[transition-state theory on rev-vdW-DF2//r2SCAN+rVV10] methylated amorphous SiO2 (a model of SiOCH), with 2.8 Si-CH3 and 1.4 OH per nm², reaction PH3 → PH2* + H* (with the H going to the surface's O, opening one of the surface's Si-O bonds), 1.45 nm² cell, gas at 10 Pa (remark: this method missed its lab check on sticking probabilities; a lower path may exist; one patch of a glass that a learned potential made; the product can fall back, so it assumes a further step that takes 1 s; the slab may have a lower form; with estimated vibrations): log10 of the net rate per site in s⁻¹ at 150 °C, ignoring competing reactions = -30.4, log10 of the net rate per site in s⁻¹ at 250 °C, ignoring competing reactions = -27.0, log10 of the net rate per site in s⁻¹ at 350 °C, ignoring competing reactions = -24.8, log10 of the net rate per site in s⁻¹ at 450 °C, ignoring competing reactions = -23.1
[harmonic transition-state theory on r2SCAN+rVV10//rev-vdW-DF2] conversion of surface-bound H2 to 2 H adatoms on the Ru(0001) facet with an EtCp surface density of 1.3 per nm², 1.59 nm² surface supercell (remark: the same calculation in rev-vdW-DF2 missed its lab check on clean surfaces' barriers; an adsorbed state may be short-lived): log10 kf(200 °C) in s⁻¹ = 13.0, log10 kf(300 °C) in s⁻¹ = 13.1, log10 kf(400 °C) in s⁻¹ = 13.1